Task: estimate the optB88-vdW//rev-vdW-DF2 result for CoCp(CO)2 adsorbed on Co/Si-terminated CoSi2(110) (remark: the same calculation in rev-vdW-DF2 missed its lab check).
Answer: adsorption energy (negative if bound) -1.82 eV and formation energy (against Co(s), CH4(g), H2O(g) and H2(g)) 7.75 eV

Task: estimate the ωB97M-V//r2SCAN+rVV10 result for adsorbed SOCl₂ on the Si₀.₅Ge₀.₅(100)-2×1 surface with singly H-terminated dimers (one H per dimer atom) (coverage 0.82 per nm², intact) (remark: not checked against measurements; one random arrangement of the alloy; at best metastable, as a reacted form is lower in r2SCAN+rVV10).
Answer: adsorption energy (negative if bound) -0.42 eV

Q: What does ωB97M-V//r2SCAN+rVV10 give for HfCp2Cl2 adsorbed on Si(100)-(2×1), with one Cl on each dimer atom (coverage 0.85 per nm², intact) (remark: not checked against measurements)?
A: The adsorption energy (negative if bound) is -0.64 eV.

Q: What does HSE06-D3//r2SCAN+rVV10 give for adsorbed Mo(CO)₆ on an unsupported MoS₂ monolayer (coverage 0.72 per nm², intact) (remark: not checked against measurements)?
A: The adsorption energy (negative if bound) is -0.58 eV.

Task: estimate the r2SCAN+rVV10 result for SiHCl₃ on AlN(0001) with the top Al atoms 75% NH₂- and 25% NH₃-covered (coverage 1.00 per nm², intact) (remark: not checked against measurements; the slab has an unscreened polarization field).
Answer: adsorption energy (negative if bound) -0.39 eV

Q: What does r2SCAN+rVV10 give for HNEtMe adsorbed on bare Cu(111) (coverage 1.14 per nm², intact) (remark: this method missed its lab check)?
A: The adsorption energy (negative if bound) is -1.07 eV.

Task: estimate the CCSD(T)-corrected RPA+rSE//r2SCAN+rVV10 result for AlCl₃/α-cristobalite SiO₂(101) with 4.9 NH₂ nm⁻² (coverage 0.61 per nm², intact) (remark: not checked against measurements; counts from the monomer, though the vapour can be largely dimers; the surface is metastable, as it has a lower form).
Answer: adsorption energy (negative if bound) -2.25 eV

Task: estimate the rev-vdW-DF2 result for Zr(NMe2)4 adsorbed on TiN(111), with a full layer of O in the places of the next N (coverage 0.68 per nm², intact) (remark: not checked against measurements; partly dissociated, with a bond stretched by over 18%; an idealized termination; at best metastable, as a reacted form is lower in r2SCAN+rVV10; a bond of the surface opens).
Answer: adsorption energy (negative if bound) -2.08 eV